DFT results

## ordered Mg0.4Cd0.6Se (I-4m2, No. 119)
DFT-PBEsol results
Hill shear modulus: 15.13 GPa
Hill Young's modulus E_H: 41.23 GPa
elastic tensor component C11: 75.80 GPa
elastic tensor component C12: 31.36 GPa
elastic tensor component C13: 43.99 GPa